First-principles data

Within AM05, orthorhombic AlNiZn in Pmmm is found to have a density of electronic states g(E) within roughly 0.2 eV on either side of the Fermi level of 0.375 states/eV per atom and a mean Fermi velocity ⟨vF⟩ of 7.197 10⁵ m/s.
tetragonal Al5PSb4 in I-4 was studied in B3PW91, where its theoretical band gap equals 2.22 eV.